Relaxed structures from a DFT study of Se on N's site at the threading mixed (a+c) dislocation in GaN (P63mc)

They can include metastable forms and reference structures, such as a clean host or a free molecule. Learned potentials proposed many of the starting structures, and made any amorphous part.

The defect in the dipole's cell (Ga336N335Se, charge +2, net moment 1 μB), relaxed in r2SCAN:
672
Lattice="19.2073 -19.3712 2.4399 18.9034 19.3712 -3.2153 0 0 10.3674" pbc="T T T"
N 13.738 12.05 -2.028
N 21.72 9.214 -1.769
N 16.98 11.98 -1.804
N 23.351 11.996 -1.786
N 20.191 11.979 -1.728
N 15.522 14.822 -1.704
N 18.766 14.759 -1.607
N 21.947 14.761 -1.612
Ga 28.037 7.46 -1.535
Ga 13.696 10.125 -1.486
Ga 26.454 10.169 -1.383
N 20.646 17.535 -1.4
N 17.467 17.565 -1.392
Ga 15.304 7.266 -1.35
Ga 26.608 4.732 -1.16
Ga 24.91 7.433 -1.217
Ga 16.916 10.098 -1.229
Ga 23.309 10.161 -1.177
Ga 15.382 12.924 -1.223
Ga 24.952 12.919 -1.182
Ga 18.554 7.339 -1.125
Ga 21.758 7.39 -1.086
Ga 20.131 10.127 -1.127
Ga 18.609 12.889 -1.079
Ga 21.798 12.906 -1.068
Ga 23.494 4.66 -0.959
Ga 20.325 4.612 -0.919
Ga 17.214 15.696 -0.936
Ga 20.399 15.673 -0.902
Ga 28.595 2.105 -0.827
Ga 22.275 1.877 -0.658
Ga 25.427 1.944 -0.737
Ga 19.107 18.452 -0.677
Ga 35.357 0.972 -0.608
Ga 32.217 1.248 -0.613
Ga 19.122 1.823 -0.636
N 32.572 4.784 -0.42
N 7.087 4.644 -0.264
Ga 12.846 0.534 -0.124
Ga 34.172 3.784 -0.132
N 10.361 4.574 -0.09
Ga 9.885 0.84 0.041
N 8.868 7.399 -0.037
Ga 3.582 0.921 0.07
Ga 6.741 0.913 0.053
N 29.536 4.825 0.219
N 10.535 10.219 0.156
N 31.298 -4.402 0.301
Ga 16.777 -3.802 0.3
Ga 29.463 -3.586 0.288
Ga 5.45 3.696 0.278
Ga 8.659 3.661 0.348
N 12.124 7.316 0.259
N 13.731 4.394 0.428
N 27.973 7.485 0.404
Ga 7.211 6.466 0.471
N 13.745 10.136 0.484
Ga 11.932 3.563 0.576
N 15.337 7.26 0.621
N 26.406 10.192 0.56
N 12.2 -4.772 0.713
Ga 31.179 4.136 0.651
Ga 10.43 6.402 0.669
N 24.885 7.428 0.727
N 16.932 10.106 0.736
N 15.409 12.95 0.746
Ga 15.391 -6.59 0.816
N 26.578 4.709 0.78
Ga 29.6 6.632 0.849
N 18.568 7.322 0.837
N 20.124 10.132 0.829
N 23.282 10.172 0.772
N 24.903 12.952 0.766
Ga 31.296 -6.329 0.851
N 17.122 4.494 0.93
N 21.755 7.379 0.866
Ga 12.09 9.18 0.924
N 18.598 12.912 0.879
N 21.765 12.931 0.885
N 20.35 4.58 1.039
N 23.501 4.637 0.989
Ga 28.019 9.288 1.041
N 17.203 15.727 1.02
N 33.479 -1.669 1.062
N 28.647 2.038 1.121
Ga 13.68 6.27 1.051
N 20.361 15.707 1.052
N 7.557 -7.384 1.228
Ga 13.84 -4.062 1.171
N 25.453 1.911 1.216
Ga 15.311 9.13 1.238
Ga 13.782 11.957 1.177
Ga 12.276 -6.583 1.319
N 9.23 -4.664 1.262
N 30.292 -0.517 1.341
N 35.374 1.014 1.35
N 32.258 1.32 1.326
N 15.998 1.638 1.346
N 19.15 1.779 1.322
N 22.305 1.842 1.298
Ga 26.496 6.553 1.287
Ga 24.884 9.258 1.332
N 19.06 18.492 1.276
Ga 33.195 -3.535 1.366
Ga 28.18 3.87 1.36
Ga 16.964 6.38 1.421
Ga 18.533 9.183 1.432
Ga 16.986 11.952 1.414
Ga 23.358 11.994 1.449
Ga 10.694 -9.236 1.48
N 6.173 -4.605 1.502
N 27.247 -0.763 1.49
Ga 23.366 6.492 1.506
Ga 21.729 9.225 1.462
Ga 20.189 11.968 1.499
Ga 15.594 14.774 1.512
N 11.201 -1.984 1.56
N 21.044 -0.959 1.635
N 24.183 -0.904 1.585
Ga 15.584 3.508 1.582
Ga 25.112 3.768 1.647
Ga 20.193 6.446 1.551
Ga 18.77 14.736 1.616
Ga 21.938 14.746 1.618
N 8.065 -1.846 1.689
N 14.754 -1.365 1.695
N 17.881 -1.056 1.707
Ga 18.797 3.649 1.738
Ga 9.17 -6.501 1.771
Ga 10.832 -3.822 1.843
N 4.908 -1.829 1.775
Ga 35.159 -0.858 1.791
N 12.826 0.569 1.804
Ga 21.98 3.707 1.75
N 34.141 3.859 1.8
Ga 17.461 17.539 1.836
Ga 20.628 17.515 1.828
N 22.966 -3.703 1.908
N 26.082 -3.645 1.894
Ga 32.083 -0.576 1.892
Ga 27.108 1.121 1.92
N 19.841 -3.749 1.997
N 3.605 0.945 2.024
N 6.764 0.943 2.007
N 9.9 0.886 1.992
Ga 23.932 0.976 2.005
Ga 30.41 1.634 2.009
N 23.074 -14.726 2.134
Ga 7.778 -3.705 2.137
Ga 17.651 0.83 2.093
Ga 20.778 0.916 2.056
Ga 33.874 2.007 2.123
N 19.904 -14.724 2.196
N 21.611 -6.49 2.172
N 24.803 -6.457 2.16
N 16.754 -3.884 2.236
N 29.154 -3.423 2.227
Ga 28.903 -1.452 2.156
Ga 14.646 0.574 2.246
N 5.476 3.723 2.235
N 21.631 -11.984 2.27
N 24.829 -11.973 2.263
N 20.089 -9.252 2.348
N 23.266 -9.23 2.257
N 26.482 -9.212 2.333
N 28.037 -6.44 2.305
Ga 4.653 -3.688 2.27
Ga 22.66 -1.829 2.347
Ga 25.798 -1.751 2.306
N 8.69 3.702 2.311
N 16.786 -14.662 2.377
N 18.474 -11.974 2.422
N 18.465 -6.543 2.354
Ga 19.521 -1.884 2.419
Ga 12.876 -1.406 2.403
Ga 9.711 -1.002 2.389
N 7.237 6.493 2.431
Ga 19.626 -18.451 2.549
Ga 16.373 -2.039 2.52
Ga 3.366 -0.921 2.511
Ga 6.533 -0.928 2.463
N 11.966 3.598 2.535
N 31.045 3.752 2.458
N 16.934 -9.261 2.601
Ga 24.553 -4.584 2.632
Ga 27.627 -4.586 2.608
N 10.465 6.429 2.635
Ga 21.482 -15.684 2.735
N 15.336 -11.939 2.729
Ga 21.438 -4.627 2.666
Ga 11.564 1.696 2.724
Ga 8.39 1.817 2.739
Ga 5.223 1.852 2.727
Ga 18.343 -15.677 2.842
Ga 23.215 -7.381 2.831
N 15.335 -6.562 2.754
N 31.396 -6.321 2.843
Ga 18.362 -4.69 2.84
Ga 2.06 1.848 2.751
Ga 32.669 4.67 2.834
N 29.543 6.551 2.785
Ga 20.061 -12.922 2.94
Ga 23.221 -12.913 2.86
Ga 21.688 -10.16 2.933
Ga 24.862 -10.139 2.919
Ga 20.073 -7.417 2.936
Ga 26.411 -7.359 2.905
N 12.125 9.188 2.896
N 13.786 -9.24 2.99
N 13.72 -3.775 2.989
Ga 7.104 4.613 2.958
N 13.736 6.287 3.029
N 27.972 9.252 2.98
Ga 18.546 -10.167 3.106
Ga 28.083 -10.12 3.066
Ga 10.361 4.523 3.122
N 13.802 11.974 3.143
Ga 16.939 -12.887 3.164
N 12.204 -11.891 3.17
Ga 16.959 -7.445 3.218
Ga 29.687 -7.279 3.216
N 26.444 6.504 3.23
Ga 8.851 7.372 3.179
N 15.341 9.131 3.207
N 12.214 -6.525 3.258
Ga 15.305 -4.724 3.313
N 33.227 -3.546 3.324
N 28.084 3.769 3.3
N 24.857 9.239 3.277
Ga 15.411 -10.144 3.427
N 10.637 -9.203 3.42
N 16.989 6.363 3.386
N 18.546 9.179 3.392
N 21.722 9.214 3.414
Ga 10.492 10.176 3.361
N 17.005 11.965 3.378
N 23.354 11.996 3.398
N 15.533 3.515 3.524
Ga 29.684 4.767 3.466
N 20.185 6.422 3.507
N 23.335 6.459 3.455
Ga 12.081 7.275 3.468
N 20.2 11.975 3.455
N 15.611 14.805 3.474
Ga 13.833 -12.793 3.565
N 25.051 3.713 3.592
Ga 28.038 7.463 3.649
N 18.793 14.754 3.574
N 21.956 14.76 3.57
Ga 13.836 -7.445 3.653
N 9.108 -6.459 3.713
Ga 31.763 -4.661 3.726
N 35.12 -0.825 3.744
N 18.762 3.616 3.696
N 21.936 3.661 3.704
Ga 13.755 4.399 3.659
Ga 13.721 10.084 3.707
Ga 12.266 -10.1 3.846
N 10.735 -3.736 3.777
N 32.074 -0.581 3.83
Ga 15.311 7.252 3.836
Ga 26.455 10.17 3.8
N 20.651 17.535 3.784
N 17.476 17.562 3.794
N 27.044 1.064 3.88
N 30.317 1.434 3.937
Ga 12.348 -4.726 3.96
N 17.607 0.786 4.042
N 20.732 0.864 4.009
N 23.881 0.917 3.962
Ga 26.606 4.741 4.023
Ga 24.91 7.436 3.966
Ga 16.926 10.087 3.957
Ga 23.31 10.162 4.007
Ga 15.416 12.908 3.962
Ga 24.954 12.92 4.002
Ga 10.711 -7.412 4.113
N 7.709 -3.654 4.082
N 28.858 -1.435 4.102
N 33.868 2.088 4.071
Ga 17.08 4.54 4.146
Ga 18.557 7.335 4.06
Ga 21.758 7.39 4.098
Ga 20.135 10.124 4.057
Ga 18.622 12.886 4.105
Ga 21.803 12.906 4.116
N 4.598 -3.647 4.22
N 14.609 0.546 4.178
Ga 23.49 4.667 4.225
Ga 29.106 -3.273 4.317
N 22.624 -1.885 4.301
N 25.781 -1.814 4.267
Ga 33.481 -1.705 4.3
N 12.821 -1.328 4.338
N 9.65 -0.947 4.348
Ga 28.583 2.137 4.347
Ga 20.325 4.611 4.265
Ga 17.25 15.689 4.255
Ga 20.412 15.672 4.283
N 19.478 -1.941 4.373
N 6.472 -0.879 4.418
Ga 25.41 1.97 4.445
N 19.644 -18.424 4.503
Ga 7.584 -7.38 4.47
Ga 9.261 -4.689 4.506
N 16.375 -2.119 4.47
N 3.311 -0.879 4.464
Ga 19.121 1.823 4.548
Ga 22.27 1.879 4.527
Ga 19.113 18.453 4.507
N 21.406 -4.668 4.617
N 24.578 -4.612 4.594
N 27.748 -4.548 4.603
Ga 35.364 0.976 4.577
Ga 32.239 1.278 4.572
Ga 15.975 1.71 4.57
N 21.499 -15.661 4.688
Ga 6.17 -4.62 4.738
Ga 30.305 -0.396 4.653
N 11.501 1.786 4.681
N 2.009 1.888 4.703
N 5.178 1.894 4.681
N 8.351 1.869 4.694
N 18.345 -15.647 4.791
N 23.234 -12.89 4.814
N 23.211 -7.389 4.786
N 18.292 -4.748 4.783
Ga 11.148 -2.074 4.795
Ga 24.153 -0.86 4.814
Ga 27.221 -0.665 4.767
N 32.57 4.778 4.767
N 20.055 -12.905 4.889
N 21.68 -10.154 4.884
N 24.882 -10.119 4.876
N 20.035 -7.436 4.882
N 26.456 -7.331 4.869
Ga 8.035 -1.881 4.916
Ga 14.724 -1.287 4.934
Ga 17.859 -0.995 4.931
Ga 21.017 -0.918 4.865
N 7.086 4.643 4.919
N 18.513 -10.167 5.05
N 28.116 -10.106 5.031
Ga 4.884 -1.851 5.004
N 16.907 -12.867 5.105
Ga 22.948 -3.666 5.143
Ga 12.846 0.534 5.059
Ga 34.176 3.789 5.055
N 10.361 4.573 5.093
N 8.867 7.395 5.146
N 16.892 -7.478 5.16
N 29.748 -7.262 5.194
N 15.19 -4.817 5.25
Ga 19.828 -3.71 5.233
Ga 26.107 -3.596 5.155
Ga 9.885 0.84 5.224
Ga 6.741 0.913 5.237
Ga 18.113 -17.507 5.26
Ga 3.582 0.921 5.253
N 10.533 10.202 5.332
Ga 19.957 -14.757 5.431
Ga 23.11 -14.752 5.364
N 15.353 -10.169 5.368
Ga 21.606 -6.465 5.403
Ga 24.782 -6.432 5.378
N 29.54 4.823 5.405
N 12.125 7.311 5.442
N 13.755 -12.858 5.504
Ga 21.658 -11.994 5.504
Ga 24.837 -11.981 5.489
Ga 23.267 -9.22 5.488
Ga 28.027 -6.36 5.547
Ga 16.776 -3.801 5.485
Ga 5.45 3.695 5.461
Ga 8.658 3.66 5.532
Ga 16.859 -14.709 5.617
Ga 20.112 -9.244 5.585
Ga 26.471 -9.197 5.554
N 13.762 -7.482 5.592
Ga 18.483 -6.515 5.595
N 31.786 -4.596 5.626
N 13.732 4.392 5.613
N 27.974 7.484 5.589
Ga 18.523 -11.99 5.662
Ga 7.21 6.464 5.655
N 13.752 10.123 5.677
N 26.407 10.191 5.744
N 12.203 -10.136 5.784
Ga 16.978 -9.273 5.844
Ga 11.932 3.563 5.76
Ga 31.177 4.119 5.84
N 15.34 7.255 5.808
N 12.2 -4.771 5.896
Ga 10.43 6.4 5.853
N 24.885 7.428 5.911
N 16.935 10.101 5.921
N 15.414 12.935 5.929
N 24.903 12.952 5.95
Ga 15.396 -11.98 5.972
Ga 15.392 -6.589 5.999
N 26.577 4.708 5.964
Ga 29.601 6.629 6.033
N 18.57 7.32 6.021
N 20.126 10.131 6.013
N 23.282 10.171 5.956
N 10.645 -7.435 6.052
Ga 31.386 -6.456 6.099
N 17.124 4.492 6.115
N 21.757 7.377 6.05
Ga 12.092 9.175 6.107
N 18.6 12.909 6.063
N 21.766 12.93 6.068
Ga 13.843 -9.269 6.235
N 20.351 4.578 6.224
N 23.504 4.634 6.174
Ga 13.681 6.268 6.235
Ga 28.019 9.287 6.224
N 17.204 15.718 6.214
N 20.362 15.706 6.237
N 33.49 -1.685 6.252
N 28.639 2.043 6.294
Ga 12.273 -11.927 6.414
N 7.558 -7.383 6.412
N 9.231 -4.664 6.445
Ga 13.84 -4.062 6.355
N 25.458 1.904 6.403
Ga 15.311 9.128 6.425
Ga 13.774 11.96 6.371
Ga 12.277 -6.582 6.503
N 35.381 1.015 6.534
N 32.28 1.333 6.507
N 16 1.637 6.53
N 19.153 1.778 6.506
N 22.31 1.838 6.483
Ga 28.178 3.871 6.547
Ga 26.496 6.552 6.472
Ga 24.884 9.258 6.516
N 19.062 18.491 6.46
Ga 33.297 -3.572 6.579
N 30.291 -0.413 6.558
Ga 16.965 6.379 6.606
Ga 18.534 9.181 6.616
Ga 21.73 9.224 6.646
Ga 16.986 11.949 6.597
Ga 23.358 11.994 6.633
Ga 10.695 -9.235 6.663
N 6.176 -4.605 6.685
N 11.202 -1.984 6.744
N 27.285 -0.778 6.706
Ga 20.194 6.445 6.735
Ga 23.368 6.49 6.69
Ga 20.19 11.967 6.683
Ga 15.582 14.762 6.699
N 21.054 -0.962 6.82
N 24.203 -0.914 6.768
Ga 15.584 3.507 6.765
Ga 25.114 3.764 6.835
Ga 18.77 14.733 6.801
Ga 21.939 14.745 6.803
N 8.066 -1.846 6.872
N 14.756 -1.365 6.879
N 17.886 -1.057 6.891
Ga 18.799 3.647 6.922
Ga 21.982 3.704 6.935
Ga 9.171 -6.501 6.955
Ga 10.833 -3.822 7.027
Se 29.868 -3.66 7.015
N 4.91 -1.829 6.959
Ga 35.167 -0.858 6.975
N 12.827 0.569 6.988
N 34.145 3.861 6.987
Ga 17.464 17.535 7.018
Ga 20.629 17.514 7.012
N 23 -3.704 7.097
N 26.204 -3.665 7.125
Ga 32.102 -0.569 7.069
Ga 27.118 1.128 7.121
N 18.062 -17.461 7.212
N 19.853 -3.75 7.182
N 3.607 0.945 7.208
N 6.765 0.943 7.191
N 9.9 0.886 7.175
Ga 20.782 0.914 7.241
Ga 23.938 0.969 7.191
Ga 30.409 1.616 7.194
N 23.075 -14.726 7.318
N 24.805 -6.461 7.336
Ga 7.78 -3.705 7.321
Ga 17.652 0.829 7.277
Ga 33.884 2.009 7.315
N 19.905 -14.723 7.379
N 24.829 -11.974 7.446
N 23.267 -9.228 7.442
N 21.614 -6.489 7.354
N 16.759 -3.884 7.42
Ga 28.959 -1.401 7.413
Ga 14.647 0.574 7.43
N 5.476 3.723 7.419
N 21.631 -11.983 7.454
N 20.09 -9.251 7.532
N 26.484 -9.215 7.514
N 18.466 -6.543 7.538
N 28.037 -6.426 7.522
Ga 4.658 -3.688 7.454
Ga 22.674 -1.83 7.534
Ga 25.822 -1.763 7.501
N 8.691 3.702 7.494
N 16.788 -14.66 7.56
N 18.475 -11.972 7.606
Ga 19.527 -1.884 7.603
Ga 12.877 -1.406 7.587
Ga 9.712 -1.002 7.573
Ga 6.534 -0.928 7.647
N 7.235 6.491 7.615
Ga 19.628 -18.45 7.732
Ga 16.376 -2.039 7.704
Ga 3.369 -0.92 7.695
N 11.966 3.599 7.719
N 31.044 3.741 7.651
N 16.934 -9.261 7.785
Ga 21.458 -4.626 7.849
Ga 24.606 -4.589 7.812
N 10.465 6.43 7.819
Ga 21.482 -15.684 7.919
N 15.335 -11.941 7.913
N 15.336 -6.562 7.937
Ga 11.565 1.697 7.908
Ga 2.062 1.848 7.935
Ga 8.391 1.817 7.922
Ga 5.224 1.852 7.911
Ga 18.345 -15.675 8.026
Ga 23.221 -12.913 8.044
Ga 23.218 -7.377 8.015
Ga 18.369 -4.689 8.023
Ga 27.766 -4.572 7.983
Ga 32.667 4.669 8.016
N 29.542 6.545 7.969
Ga 20.062 -12.921 8.124
Ga 21.689 -10.159 8.117
Ga 24.862 -10.139 8.101
Ga 20.075 -7.415 8.119
Ga 26.407 -7.361 8.078
N 31.42 -6.396 8.056
Ga 7.104 4.612 8.142
N 12.12 9.191 8.079
Ga 28.082 -10.127 8.25
N 13.786 -9.24 8.174
N 13.722 -3.775 8.173
N 13.735 6.29 8.212
N 27.971 9.249 8.164
Ga 16.939 -12.885 8.348
Ga 18.547 -10.166 8.289
Ga 10.362 4.524 8.306
N 12.204 -11.891 8.354
Ga 16.96 -7.445 8.401
Ga 29.695 -7.307 8.401
N 12.214 -6.525 8.442
N 26.444 6.497 8.414
Ga 8.85 7.37 8.363
N 15.322 9.156 8.394
Ga 15.308 -4.724 8.497
N 33.254 -3.571 8.527
N 28.084 3.749 8.49
N 24.856 9.237 8.461
Ga 10.491 10.172 8.549
Ga 15.41 -10.145 8.611
N 10.638 -9.203 8.604
Ga 29.679 4.759 8.649
N 16.984 6.371 8.57
N 23.336 6.455 8.639
N 18.539 9.186 8.576
Ga 13.83 -12.797 8.748
N 15.532 3.516 8.707
N 20.182 6.424 8.691
Ga 12.082 7.279 8.652
Ga 13.837 -7.445 8.837
Ga 31.665 -4.597 8.801
N 25.056 3.698 8.779
Ga 13.755 4.402 8.843
N 9.108 -6.459 8.897
N 35.126 -0.828 8.926
N 18.761 3.618 8.88
N 21.937 3.659 8.887
Ga 12.267 -10.101 9.03
N 10.736 -3.736 8.961
N 32.092 -0.598 8.998
Ga 12.349 -4.726 9.143
N 23.886 0.91 9.145
N 27.069 1.015 9.073
N 30.304 1.37 9.119
N 17.608 0.786 9.226
N 20.734 0.863 9.193
Ga 10.711 -7.412 9.297
N 7.71 -3.654 9.266
N 33.853 2.079 9.263
Ga 17.078 4.544 9.328
N 4.599 -3.647 9.404
N 25.782 -1.829 9.445
N 28.926 -1.727 9.353
N 14.609 0.546 9.362
N 22.631 -1.887 9.486
Ga 33.491 -1.73 9.465
N 12.821 -1.328 9.521
N 9.65 -0.947 9.532
N 19.48 -1.941 9.556
N 3.312 -0.879 9.648
N 6.473 -0.879 9.602
N 19.648 -18.424 9.687
Ga 7.584 -7.381 9.654
Ga 9.261 -4.689 9.69
N 16.375 -2.119 9.653
N 21.413 -4.669 9.799
N 24.6 -4.623 9.764
Ga 30.308 -0.509 9.802
Ga 15.976 1.71 9.754
N 21.499 -15.661 9.872
Ga 6.171 -4.62 9.922
N 27.892 -4.539 9.945
Ga 27.295 -0.762 9.921
N 11.501 1.787 9.865
N 2.008 1.888 9.888
N 5.177 1.894 9.865
N 8.351 1.87 9.878
N 18.346 -15.647 9.975
N 23.232 -12.892 9.998
N 23.208 -7.39 9.97
N 26.431 -7.352 10.041
N 18.294 -4.748 9.966
Ga 11.149 -2.073 9.978
Ga 21.021 -0.92 10.047
Ga 24.166 -0.865 10
N 20.054 -12.905 10.073
N 21.678 -10.154 10.067
N 24.876 -10.126 10.059
N 20.035 -7.436 10.066
Ga 8.035 -1.881 10.1
Ga 14.725 -1.287 10.117
Ga 17.861 -0.996 10.114
N 18.512 -10.167 10.234
N 28.112 -10.111 10.217
Ga 4.884 -1.851 10.188
N 16.907 -12.866 10.289
N 16.892 -7.478 10.344
Ga 22.962 -3.671 10.32
Ga 26.13 -3.597 10.319
Ga 18.117 -17.507 10.444
N 29.727 -7.295 10.37
N 15.191 -4.818 10.433
Ga 19.831 -3.711 10.414
Ga 23.11 -14.753 10.548
Ga 19.958 -14.757 10.615
N 15.352 -10.169 10.552
Ga 21.605 -6.465 10.587
Ga 24.778 -6.434 10.566
N 13.754 -12.859 10.687
Ga 21.658 -11.995 10.687
Ga 24.835 -11.985 10.672
Ga 23.265 -9.221 10.67
Ga 26.462 -9.21 10.738
Ga 28.009 -6.432 10.713
Ga 16.862 -14.707 10.803
Ga 18.524 -11.99 10.846
Ga 20.111 -9.243 10.769
N 13.762 -7.483 10.776
Ga 18.482 -6.515 10.779
N 12.202 -10.138 10.968
Ga 16.977 -9.273 11.027
Ga 15.395 -11.98 11.154
N 10.644 -7.435 11.235
Ga 13.842 -9.27 11.418
Ga 12.271 -11.93 11.598
N 18.058 -17.462 12.396
